DFT results

PBE+D3(BJ) predicts that ordered InTe0.5Se0.5 (space group No. 8) has an average volume per atom of 28.3 Å³ per atom.

MACE-MPA-0 (machine-learned potential) gives LaScAl2O6 (space group No. 44) (under 3 GPa) an average volume per atom of 10.4 Å³ per atom.